Computed values

| compound | case | method | remark | result |
|---|---|---|---|---|
| amorphous SiO2 with 4.1 OH per nm² | reaction [C4H10O2Si]H* + HfCp(NMe2)3 → [C4H10O2Si]Hf(C5H5)(NMe2)2* + HNMe2 (HfCp(NMe2)3 = (cyclopentadienyl)tris(dimethylamido)hafnium) at a full inhibitor layer of butyltrihydroxysilane (bound by Si(nBu)(OH)3 + H* → SiC4H11O2* + H2O; 2.8 per nm²), less one molecule per cell,, 1.45 nm² cell | optB88-vdW//r2SCAN+rVV10 | not checked against measurements; one patch of a glass that a learned potential made; the slab has a lower form | apparent barrier (transition state vs. separated reactants) -1.28 eV; energy of the adsorbed products relative to the separated reactants -2.27 eV; reaction energy between isolated reactants and isolated products -1.64 eV |
| Ru(0001) (clean surface) | reaction Ru(PhEt)(Et-chd) → Ru(PhEt)* + Et-chd* (Ru(PhEt)(Et-chd) = (1-ethyl-1,4-cyclohexadiene)(ethylbenzene)ruthenium) at a full inhibitor layer of pyridine (bound by pyridine → pyridine*; 2.5 per nm²), less one molecule per cell,, 1.57 nm² cell | optB88-vdW//r2SCAN+rVV10 | not checked against measurements; the top may be a constrained point on the way into the layer | apparent barrier (transition state vs. separated reactants) -0.91 eV; increase in TS energy caused by the inhibitor, relative to the uninhibited surface, each at its best site 0.91 eV |
| a-Si3N4 with 4.3 NH2/nm² and 4.3 NH/nm² | reaction [C4H7O2]* + Hf(NMe2)4 → NMe2* + [C4H7O2]Hf(NMe2)3 (Hf(NMe2)4 = tetrakis(dimethylamido)hafnium) at a full inhibitor layer of butanoic acid (bound by nPrCOOH + NH2* → C4H7O2* + NH3; 4.3 per nm²), 1.16 nm² cell | ωB97M-V//r2SCAN+rVV10 | not checked against measurements; from a constrained structure, not a true saddle; its edge-sharing tetrahedra may be unusually reactive; one patch of a glass that a learned potential made; the slab has a lower form | apparent barrier (transition state vs. separated reactants) 3.76 eV; activation energy from the adsorbed state 4.57 eV |